Simulation summary

Calculations on a 4-atom Co cluster on α-cristobalite SiO2(101) with 4.9 NH2 per nm² (lowest form found, unreacted with the surface) with r2SCAN+rVV10 (remark: this method missed its lab check; may include a change of the surface itself; rests on an intact structure that is metastable against reacting with the surface; the surface is metastable, as it has a lower form; the reference is hcp Co, though this method puts fcc lower) yield a formation energy per atom with respect to bulk metal of 2.47 eV. Calculations on O trapped at a vacancy of Nb in NbSi2 [P6222] (O next to 3 Si) with r2SCAN yield an O vibrational energy ħω (lowest of three modes, frozen host lattice) of 44 meV, a second-lowest of the three local vibrational mode energies of O (host atoms fixed) of 54 meV and a highest of the three localised-mode energies of oxygen (frozen host) of 65 meV.